DFT results

## ordered In0.75Ga0.25Sb0.25As0.75 (space group R3m)
GGA-PBEsol results
average volume per atom: 28.3 Å^3/atom

## RbSiH3 (space group P21/m)
DFT-LDA results
wavenumber of the lowest-lying optical phonon at the Brillouin zone centre (negative if imaginary): 51.00 cm⁻¹

## InGaN2 (space group Cm)
r²SCAN results
mass density: 6.567 g/cm3
avg. NN distance r_NN: 2.004 Å
cell parameter a: 12.37 Å
length of lattice vector b: 3.357 Å
lattice parameter c: 5.857 Å
angle β between the conventional lattice vectors a and c: 117.8 °

## KAsS2 (space group P-3m1)
DFT-LDA results
average volume per atom: 21.7 Å^3/atom

## Ca4MnFeN4 (space group Cm)
HSE results
remark: not the ground state; doubtful
calculated E_g: 0.72 eV

## Ti6Mn3Al2Tl (space group Cmmm), on the lattice of Ti6Mn3TlIn2
r²SCAN results
density of states within about 0.4 eV of the Fermi energy: 0.564 states/eV per atom

## Ba2LaSbO6 (space group C2/m)
MACE-MPA-0 (machine-learned potential) results
average volume per atom: 16.6 Å^3/atom

## TiMnCoSn (space group F-43m)
HSE12 results
average volume per atom: 13.4 Å^3/atom

## CsTaF6 (space group Fm-3m)
r²SCAN results
wavenumber of the lowest-lying optical phonon at the Brillouin zone centre (negative if imaginary): 13.24 cm⁻¹
mean high-frequency relative permittivity: 1.653
zero-frequency electronic refractive index (directional average): 1.286
linear birefringence (e-ray index minus o-ray index): 0.000

## TlAsF6 (space group R-3m)
G0W0+BSE results
binding energy E_b of the lowest-energy direct exciton: 2.366 eV
excitation energy of the lowest-lying bright excitonic state: 7.073 eV
n at 589 nm including e–h interaction: 1.550

## In2MnSnS4 (space group I-42m)
r²SCAN results
mass density: 4.435 g/cm3
avg. NN distance r_NN: 2.619 Å
cell parameter a: 7.873 Å
lattice parameter c: 6.422 Å
mean bond length between the In site and its 10 nearest neighbours: 3.324 Å

## Al2Ir (space group Pmmm)
r2SCAN-L results
average volume per atom: 14.2 Å^3/atom

## NaZnBi (space group P63mc)
GGA-PBEsol results
average volume per atom: 24.0 Å^3/atom

## Sn2Ge5Pb (space group R3m)
HSE results
average volume per atom: 28.1 Å^3/atom

## Ag2PtF6 (space group R-3), +2.25% shear strain between [1-100] and [0001]
WC results
strain energy: 0.177 meV atom⁻¹
shearing stress (τ): 0.155 GPa

## TiAlB4 (space group P6/mmm), 1 + 1 superlattice
GGA-PBEsol results
basal-plane ρ_e-ph at 300 K: 11.25 μΩ-cm
e-ph resistivity at 300 K (I ∥ c): 10.01 μΩ-cm
electron-phonon coupling strength λ: 0.335
electron mean free path λ (300 K): 11.26 nm

## B19 MoRh (space group Pmma), -1.2% uniaxial strain along [010]
r²SCAN results
wavenumber of the lowest-lying optical phonon at the Brillouin zone centre (negative if imaginary): 50.61 cm⁻¹

## ordered Ge0.5Si5.5C (space group R3m), -1.6% uniaxial strain along [0001]
SevenNet-0 (machine-learned potential) results
remark: without LO-TO splitting
highest phonon wavenumber at q = 0 (without LO–TO splitting): 682 cm⁻¹

## Ru6Ge2Si (space group P-6)
GGA-PBEsol results
bulk modulus B_0: 246 GPa

## HfTi4MoN6 (space group P4/mmm)
PET-OMAD-S (machine-learned potential) results
G_VRH: 122.2 GPa
E_Hill: 317.3 GPa
elastic stiffness constant C11: 428.2 GPa
elastic stiffness constant C12: 239.5 GPa
elastic stiffness constant C13: 114.5 GPa
elastic stiffness constant C33: 568.3 GPa

## Ni2CuIn (space group P4/mmm)
MS-B86bl results
density of states within about 0.2 eV of the Fermi energy: 0.381 states/eV per atom
ΔE relative to I4/mmm: 10.48 meV atom⁻¹

## ordered Zr0.5Ti0.5VSi (space group P4mm)
r2SCAN-L results
average volume per atom: 15.4 Å^3/atom

## W3Ir (space group Pm-3n)
GGA-PBEsol results
Voigt-Reuss-Hill Poisson ratio ν_VRH: 0.314
polycrystalline P-wave velocity: 5.123 km/s
isotropic aggregate V_S: 2.667 km/s
θ_D from the mean sound velocity: 357.5 K

## RuCo2Ni2 (space group R-3m), +1.6% biaxial strain in the (0001) plane
DFT-LDA results
net spin moment: 0.79 μB per atom

## SrCaSi (space group F-43m)
GGA-PBEsol results
wavenumber of the lowest-lying optical phonon at the Brillouin zone centre (negative if imaginary): 155.7 cm⁻¹

## Sb3AsS2Se4 (space group Cm)
rVV10 results
average volume per atom: 26.3 Å^3/atom

## CsCuS (space group Cmcm)
GGA-PBEsol results
remark: doubtful
directionally averaged hole effective mass (harmonic mean): 1.607 m0

## Mg5SeTe4 (space group I-4m2), -3% biaxial strain in the (001) plane, other dimensions held
GGA-PBEsol results
remark: without LO-TO splitting
highest phonon wavenumber at q = 0 (without LO–TO splitting): 313 cm⁻¹

## Cs2ThSnS4 (space group P2/m)
HSE results
average volume per atom: 31.6 Å^3/atom

## WPtAg (space group P4/nmm)
HSEsol results
density of states within about 0.2 eV of the Fermi energy: 0.324 states/eV per atom
G_VRH: 78.06 GPa
E_Hill: 208.8 GPa
elastic stiffness constant C11: 426.5 GPa
elastic stiffness constant C12: 114.5 GPa
elastic stiffness constant C13: 143.4 GPa

## FePTe (space group P21/c)
HSE results
calculated E_g: 1.90 eV

## SrAgGe3 (space group I4mm)
SevenNet-0 (machine-learned potential) results
average volume per atom: 22.9 Å^3/atom